Task: estimate the GGA-PBEsol result for trigonal PbSnTe₃Zn (space group P3m1) (remark: doubtful: it includes the strain energy of another functional's geometry).
Answer: formation energy -0.23 eV per atom

Task: estimate the GGA-PBEsol result for orthorhombic Bi₄Cd₂GaTa (space group Pmm2).
Answer: formation energy 0.47 eV per atom